Task: estimate the LAK on r2SCAN geometries result for an In atom (bonded to 6 O; 3.59 Å from the defect) at an O vacancy (charge +2; the missing O was bonded to 1 In, 1 Ga and 2 Zn; nearest metals Zn at 1.6 Å, In at 2.3 Å, Zn at 2.3 Å, Ga at 2.7 Å and In at 3.4 Å) in a-InGaZnO4 (cooling rate 270 K/ps) (remark: such values missed their lab check, which had only other elements; a learned potential made the glass).
Answer: ¹¹⁵In nuclear quadrupole coupling constant (C_Q) 164 MHz